First-principles data

θ-Al2O3 (C2/m), F on O's site next to interstitial H, charge +1, spin 1/2, on the O site with 3 Al at a mean 1.83 Å, about C1 symmetry
functional: HSE06
remark: this charge is never the stable one
sum of Al atomic spin populations: 0.09 electrons
sum of F atomic spin populations: 0.03 electrons
sum of H atomic spin populations: 0.51 electrons
sum of O atomic spin populations: 0.38 electrons

wurtzite AlN (P63mc, no. 186), iron substituting for aluminum (FeAl), charge +1, spin 2, about C3v symmetry
functional: HSE06
sum of Al atomic spin populations: 0.12 electrons
sum of Fe atomic spin populations: 3.70 electrons
sum of N atomic spin populations: 0.18 electrons